SiO₂(101) (α-cristobalite) with a surface hydroxyl density of 4.9 nm⁻² in the form of single silanols, etch step (*NH)(*O)2SiF + HF(g) + NH3(g) → (*O)2SiF2···*NH2 + NH3(g) (HF adding across the Si-N back bond, with NH3 as the proton's relay; NH in place of one of the site's O neighbours), 1.63 nm² surface cell; transition-state theory on ωB97M-V//r2SCAN+rVV10 (remark: r2SCAN+rVV10 missed its lab check on barriers; a higher saddle may lie on the way; the products lie above the transition state; the saddle covers only a later part of the step); log10 of the rate constant of crossing the barrier in s⁻¹ (from the adsorbed state, 25 °C) 4.0; log10 of the rate constant of crossing the barrier in s⁻¹ (from the adsorbed state, 250 °C) 7.7; log10 of the rate constant of crossing the barrier in s⁻¹ (from the adsorbed state, 600 °C) 9.6